formula, symmetry, functional, result
Y4CuTeSe2, #10, r2SCAN+rVV10, elastic constant (C44) 54.0 GPa; elastic constant (C55) 53.8 GPa; elastic constant (C66) 34.3 GPa; elastic constant (C15) -18.8 GPa; elastic constant (C25) 25.1 GPa; elastic constant (C35) -2.6 GPa
HfTe2S6, #12, r2SCAN+rVV10 shifted to the HSE06 gap, refractive index at 589 nm (at 6° from a) 3.49; refractive index at 589 nm (nearly perpendicular to the ab plane) 5.13; refractive index at 589 nm (along b) 5.50
LaRhGeSi, #11, r2SCAN, formation energy -1.00 eV per atom
GaVO4, I-4, HSE06, calculated least direct gap 5.27 eV; calculated band gap with spin-orbit coupling 5.01 eV
Sc2IrAuGa4, #38, r2SCAN, absorption of a small sphere in water (400 to 700 nm) 14 μm²/μm³; absorption of a small sphere in water (700 to 1350 nm) 5.1 μm²/μm³
Ti4O3F9, #5, HSE06, sizes of the largest moments within atomic spheres (Ti) 0.34 μB; sizes of the largest moments within atomic spheres (O) 0.12 μB
RbKBeBr4, #11, r2SCAN+rVV10, formation energy -1.69 eV per atom
AgSnTeSe, #166, r2SCAN+rVV10, wavelength (dip in reflectance) 420 nm; reflectance (dip in reflectance) 37 %
Y2NbIr4Ga3, P-4m2, r2SCAN, plasma frequency 2.95 eV; rms Fermi velocity 3.19 ×10⁵ m/s; resistivity times mean free path 18.7 ×10⁻¹⁶ Ω m²; lowest plasma frequency 2.51 eV; highest plasma frequency 3.15 eV; resistivity times mean free path along best axis 16.2 ×10⁻¹⁶ Ω m²
Fr8Sb2Te, #71, r2SCAN+rVV10, formation energy -0.68 eV per atom
Sr2ZnIrO6, #87, r2SCAN, magnetic moment 0.00 μB per atom
C15 Laves phase CeMg2, -, r2SCAN, mean interband ε2 from 800 to 2500 nm 48
LaCeO2Te, #107, r2SCAN, electron density of states mass 1.2 m_e; effective density of conduction states at 300 K 3.2e+19 per cm³; distance to the next conduction band of its spin 0.20 eV; distance to the conduction bottom of the other spin 0.51 eV; hole mass 33 m_e; hole density of states mass 16 m_e
MgRuPtGa, #47, r2SCAN, states at the Fermi level 0.31 per eV per atom
Tl3PaF7, #8, r2SCAN, site moments (Pa) 0.76 μB
ordered Ba0.5Sr0.5O, #123, GW (G₀W₀@r2SCAN), calculated least direct gap 4.23 eV; quasiparticle weight at valence top 0.76; quasiparticle weight at conduction bottom 0.84; calculated band gap with spin-orbit coupling 4.11 eV; calculated least direct gap with spin-orbit coupling 4.12 eV